DFT results

* Q³ α-cristobalite SiO2(101) surface (4.9 SiOH nm⁻²), band of the O-H stretch of OH bonded to Hf and Si (one mode per cell) at the reacting site before the step O-Hf(NEtMe)(OH)2* + H2O → O-Hf(OH)3* + HNEtMe (earlier: Hf(NEtMe)4 binds at O-H and loses NEtMe as HNEtMe, then H2O replaces the grafted group's NEtMe with OH, releasing HNEtMe (twice)), in-plane cell area of 1.6 nm²: DFT-PBEsol (remark: not checked against measurements; rough, from few k-points) IR intensity per cell summed over both in-plane directions 180 km/mol